When Cs2LiScAt6 [Fm-3m, #225] is calculated with r2SCAN+rVV10, the electron density-of-states effective mass is 8.1 m0, the effective density of states at the conduction band edge at room temperature is 5.8e+20 cm⁻³, the gap to the next-higher conduction band is 0.00 eV, the effective mass (holes) is 0.95 m0, the DOS effective mass m*_DOS (holes) is 3.7 m0 and the effective DOS Nv (T = 300 K) is 1.8e+20 cm⁻³.

We ran r2SCAN+rVV10 on Cs2Rb2BeSb2 [R-3m] and found that its electron density-of-states effective mass is 0.36 m0, its effective density of states at the conduction band edge at room temperature is 5.3e+18 cm⁻³, its gap to the next-higher conduction band is 0.81 eV, its effective mass (holes) is 3.2 m0, its DOS effective mass m*_DOS (holes) is 7.6 m0 and its effective DOS Nv (T = 300 K) is 5.3e+20 cm⁻³.

When MgGaRhO4 [P4_122, #91] is calculated with DFT-r2SCAN, the electron density-of-states effective mass is 2.6 m0, the effective density of states at the conduction band edge at room temperature is 1e+20 cm⁻³, the gap to the next-higher conduction band is 0.00 eV, the effective mass (holes) is 4.0 m0, the DOS effective mass m*_DOS (holes) is 4.4 m0 and the effective DOS Nv (T = 300 K) is 2.3e+20 cm⁻³.

When C12H11ClN4O2Pd [C2/m, #12] is calculated with r2SCAN+rVV10, the electron density-of-states effective mass is 4.9 m0, the effective density of states at the conduction band edge at room temperature is 2.8e+20 cm⁻³, the gap to the next-higher conduction band is 0.19 eV, the effective mass (holes) is 35 m0, the DOS effective mass m*_DOS (holes) is 14 m0 and the effective DOS Nv (T = 300 K) is 1.3e+21 cm⁻³.

We ran r2SCAN+rVV10 on C14H12CuN8S2 [C2/c, #15] and found that its electron density-of-states effective mass is 18 m0, its effective density of states at the conduction band edge at room temperature is 2e+21 cm⁻³, its energy separation to the next conduction band of the same spin is 1.98 eV, its effective mass (holes) is 12 m0, its DOS effective mass m*_DOS (holes) is 8.7 m0 and its effective DOS Nv (T = 300 K) is 6.4e+20 cm⁻³.

We ran DFT-r2SCAN on BaGeV2O8 [P-3, #147] and found that its electron density-of-states effective mass is 4.5 m0, its effective density of states at the conduction band edge at room temperature is 2.4e+20 cm⁻³, its gap to the next-higher conduction band is 0.32 eV, its effective mass (holes) is 3.1 m0, its DOS effective mass m*_DOS (holes) is 12 m0 and its effective DOS Nv (T = 300 K) is 1e+21 cm⁻³.

When ScH2Br3 [P63/mmc] is calculated with r2SCAN+rVV10, the electron density-of-states effective mass is 1.4 m0, the effective density of states at the conduction band edge at room temperature is 4e+19 cm⁻³, the gap to the next-higher conduction band is 1.12 eV, the effective mass (holes) is 1.7 m0, the DOS effective mass m*_DOS (holes) is 1.7 m0 and the effective DOS Nv (T = 300 K) is 5.4e+19 cm⁻³.

When KFePO4 [P2_1/c, #14] is calculated with r2SCAN+U, the electron density-of-states effective mass is 2.8 m0, the effective density of states at the conduction band edge at room temperature is 1.2e+20 cm⁻³, the energy separation to the next conduction band of the same spin is 0.00 eV, the energy separation to the opposite-spin conduction band minimum is 0.08 eV, the DOS effective mass m*_DOS (holes) is 12 m0 and the effective DOS Nv (T = 300 K) is 1e+21 cm⁻³.

When C21H17ClFN3O2 [P1] is calculated with r2SCAN+rVV10, the electron density-of-states effective mass is 14 m0, the effective density of states at the conduction band edge at room temperature is 1.3e+21 cm⁻³, the gap to the next-higher conduction band is 0.14 eV, the effective mass (holes) is 6.4 m0, the DOS effective mass m*_DOS (holes) is 6.7 m0 and the effective DOS Nv (T = 300 K) is 4.3e+20 cm⁻³.

When BeCoSi2O6 [Ibam, #72] is calculated with r2SCAN+U, the electron density-of-states effective mass is 18 m0, the effective density of states at the conduction band edge at room temperature is 1.9e+21 cm⁻³, the energy separation to the next conduction band of the same spin is 0.43 eV, the effective mass (holes) is 7.5 m0, the DOS effective mass m*_DOS (holes) is 14 m0 and the effective DOS Nv (T = 300 K) is 1.3e+21 cm⁻³.

We ran DFT-r2SCAN on AgNiSbS3 [P212121] and found that its electron density-of-states effective mass is 1.8 m0, its effective density of states at the conduction band edge at room temperature is 6.3e+19 cm⁻³, its gap to the next-higher conduction band is 0.00 eV, its effective mass (holes) is 1.6 m0, its DOS effective mass m*_DOS (holes) is 5.4 m0 and its effective DOS Nv (T = 300 K) is 3.1e+20 cm⁻³.

We ran r2SCAN+rVV10 on C3H16F7N [P6_3, #173] and found that its electron density-of-states effective mass is 0.79 m0, its effective density of states at the conduction band edge at room temperature is 1.8e+19 cm⁻³, its gap to the next-higher conduction band is 1.32 eV, its effective mass (holes) is 8.9 m0, its DOS effective mass m*_DOS (holes) is 13 m0 and its effective DOS Nv (T = 300 K) is 1.2e+21 cm⁻³.

When Li2TaNbSe4 [P-6m2] is calculated with DFT-r2SCAN, the electron density-of-states effective mass is 1.9 m0, the effective density of states at the conduction band edge at room temperature is 6.5e+19 cm⁻³, the gap to the next-higher conduction band is 0.53 eV, the effective mass (holes) is 0.70 m0, the DOS effective mass m*_DOS (holes) is 0.68 m0 and the effective DOS Nv (T = 300 K) is 1.4e+19 cm⁻³.

We ran r2SCAN+rVV10 on Ag3Bi3ZrSe8 [R-3m, #166] and found that its electron density-of-states effective mass is 0.66 m0, its effective density of states at the conduction band edge at room temperature is 1.3e+19 cm⁻³, its gap to the next-higher conduction band is 0.03 eV, its effective mass (holes) is 0.23 m0, its DOS effective mass m*_DOS (holes) is 0.66 m0 and its effective DOS Nv (T = 300 K) is 1.4e+19 cm⁻³.

We ran DFT-r2SCAN on Na3ThF7 [Cm, #8] and found that its electron density-of-states effective mass is 0.75 m0, its effective density of states at the conduction band edge at room temperature is 1.6e+19 cm⁻³, its gap to the next-higher conduction band is 1.15 eV, its effective mass (holes) is 12 m0, its DOS effective mass m*_DOS (holes) is 18 m0 and its effective DOS Nv (T = 300 K) is 1.9e+21 cm⁻³.

When Rb3KU2Te6 [C2/m, #12] is calculated with r2SCAN+rVV10, the electron density-of-states effective mass is 8.9 m0, the effective density of states at the conduction band edge at room temperature is 6.7e+20 cm⁻³, the energy separation to the next conduction band of the same spin is 0.24 eV, the effective mass (holes) is 1.8 m0, the DOS effective mass m*_DOS (holes) is 3.4 m0 and the effective DOS Nv (T = 300 K) is 1.6e+20 cm⁻³.

We ran r2SCAN+rVV10 on K2HfSnS4 [P2/m, #10] and found that its electron density-of-states effective mass is 1.5 m0, its effective density of states at the conduction band edge at room temperature is 4.4e+19 cm⁻³, its gap to the next-higher conduction band is 1.49 eV, its effective mass (holes) is 0.35 m0, its DOS effective mass m*_DOS (holes) is 0.48 m0 and its effective DOS Nv (T = 300 K) is 8.3e+18 cm⁻³.

We ran r2SCAN+rVV10 on C22H24N4O10 [P-1, #2] and found that its electron density-of-states effective mass is 3.0 m0, its effective density of states at the conduction band edge at room temperature is 1.3e+20 cm⁻³, its gap to the next-higher conduction band is 0.85 eV, its effective mass (holes) is 18 m0, its DOS effective mass m*_DOS (holes) is 15 m0 and its effective DOS Nv (T = 300 K) is 1.5e+21 cm⁻³.

We ran DFT-r2SCAN on TlSc2F7 [Cmmm] and found that its electron density-of-states effective mass is 3.5 m0, its effective density of states at the conduction band edge at room temperature is 1.6e+20 cm⁻³, its gap to the next-higher conduction band is 0.17 eV, its effective mass (holes) is 4.8 m0, its DOS effective mass m*_DOS (holes) is 4.6 m0 and its effective DOS Nv (T = 300 K) is 2.5e+20 cm⁻³.

When Mg3NpO6 [R-3, #148] is calculated with DFT-r2SCAN, the electron density-of-states effective mass is 15 m0, the effective density of states at the conduction band edge at room temperature is 1.4e+21 cm⁻³, the energy separation to the next conduction band of the same spin is 0.00 eV, the energy separation to the opposite-spin conduction band minimum is 0.04 eV, the DOS effective mass m*_DOS (holes) is 30 m0 and the effective DOS Nv (T = 300 K) is 4.2e+21 cm⁻³.

We ran DFT-r2SCAN on Li3Ca2US6 [C2/m, #12] and found that its electron density-of-states effective mass is 16 m0, its effective density of states at the conduction band edge at room temperature is 1.7e+21 cm⁻³, its energy separation to the next conduction band of the same spin is 0.00 eV, its DOS effective mass m*_DOS (holes) is 25 m0, its effective DOS Nv (T = 300 K) is 3.2e+21 cm⁻³ and its energy offset ΔE to the next same-spin valence band is 0.65 eV.

We ran r2SCAN+rVV10 on Ba3CeS7 [Imm2] and found that its electron density-of-states effective mass is 27 m0, its effective density of states at the conduction band edge at room temperature is 3.6e+21 cm⁻³, its gap to the next-higher conduction band is 0.00 eV, its effective mass (holes) is 2.3 m0, its DOS effective mass m*_DOS (holes) is 3.2 m0 and its effective DOS Nv (T = 300 K) is 1.5e+20 cm⁻³.

We ran DFT-r2SCAN on La2Fe2O3S2 [I4/mmm, #139] and found that its electron density-of-states effective mass is 16 m0, its effective density of states at the conduction band edge at room temperature is 1.5e+21 cm⁻³, its energy separation to the next conduction band of the same spin is 0.56 eV, its effective mass (holes) is 5.5 m0, its DOS effective mass m*_DOS (holes) is 6.9 m0 and its effective DOS Nv (T = 300 K) is 4.5e+20 cm⁻³.

When RbPb3Br7 [C2/m, #12] is calculated with r2SCAN+rVV10, the electron density-of-states effective mass is 0.93 m0, the effective density of states at the conduction band edge at room temperature is 2.2e+19 cm⁻³, the gap to the next-higher conduction band is 0.68 eV, the effective mass (holes) is 1.2 m0, the DOS effective mass m*_DOS (holes) is 3.4 m0 and the effective DOS Nv (T = 300 K) is 1.6e+20 cm⁻³.

We ran DFT-r2SCAN on Li4SnGeO6 [C2, #5] and found that its electron density-of-states effective mass is 0.48 m0, its effective density of states at the conduction band edge at room temperature is 8.4e+18 cm⁻³, its gap to the next-higher conduction band is 2.83 eV, its effective mass (holes) is 2.5 m0, its DOS effective mass m*_DOS (holes) is 5.3 m0 and its effective DOS Nv (T = 300 K) is 3.1e+20 cm⁻³.

We ran r2SCAN+rVV10 on C10H2N4O8Pb3 [C2/c] and found that its electron density-of-states effective mass is 3.4 m0, its effective density of states at the conduction band edge at room temperature is 1.6e+20 cm⁻³, its gap to the next-higher conduction band is 0.00 eV, its effective mass (holes) is 6.7 m0, its DOS effective mass m*_DOS (holes) is 8.5 m0 and its effective DOS Nv (T = 300 K) is 6.3e+20 cm⁻³.

We ran r2SCAN+rVV10 on SmHoCl3 [C2/m, #12] and found that its electron density-of-states effective mass is 4.0 m0, its effective density of states at the conduction band edge at room temperature is 2e+20 cm⁻³, its gap to the next-higher conduction band is 0.05 eV, its effective mass (holes) is 2.2 m0, its DOS effective mass m*_DOS (holes) is 5.3 m0 and its effective DOS Nv (T = 300 K) is 3.1e+20 cm⁻³.

We ran DFT-r2SCAN on CeHf7O16 [P-1, #2] and found that its electron density-of-states effective mass is 23 m0, its effective density of states at the conduction band edge at room temperature is 2.7e+21 cm⁻³, its gap to the next-higher conduction band is 0.02 eV, its effective mass (holes) is 3.1 m0, its DOS effective mass m*_DOS (holes) is 5.8 m0 and its effective DOS Nv (T = 300 K) is 3.5e+20 cm⁻³.

We ran DFT-r2SCAN on RaCe2CoS5 [I4/mcm, #140] and found that its electron density-of-states effective mass is 2.9 m0, its effective density of states at the conduction band edge at room temperature is 1.2e+20 cm⁻³, its energy separation to the next conduction band of the same spin is 0.08 eV, its DOS effective mass m*_DOS (holes) is 29 m0, its effective DOS Nv (T = 300 K) is 3.8e+21 cm⁻³ and its energy offset ΔE to the next same-spin valence band is 0.00 eV.

We ran DFT-r2SCAN on LiPbF3 [R3c, #161] and found that its electron density-of-states effective mass is 1.1 m0, its effective density of states at the conduction band edge at room temperature is 2.9e+19 cm⁻³, its gap to the next-higher conduction band is 1.23 eV, its effective mass (holes) is 2.0 m0, its DOS effective mass m*_DOS (holes) is 8.6 m0 and its effective DOS Nv (T = 300 K) is 6.3e+20 cm⁻³.

When SrCa2SnH2 [Cmcm, #63] is calculated with DFT-r2SCAN, the electron density-of-states effective mass is 0.39 m0, the effective density of states at the conduction band edge at room temperature is 6.2e+18 cm⁻³, the gap to the next-higher conduction band is 0.66 eV, the effective mass (holes) is 0.46 m0, the DOS effective mass m*_DOS (holes) is 0.72 m0 and the effective DOS Nv (T = 300 K) is 1.5e+19 cm⁻³.

We ran r2SCAN+rVV10 on NaPb2GaBr6 [R3, #146] and found that its electron density-of-states effective mass is 3.4 m0, its effective density of states at the conduction band edge at room temperature is 1.6e+20 cm⁻³, its gap to the next-higher conduction band is 0.00 eV, its effective mass (holes) is 2.1 m0, its DOS effective mass m*_DOS (holes) is 2.0 m0 and its effective DOS Nv (T = 300 K) is 7e+19 cm⁻³.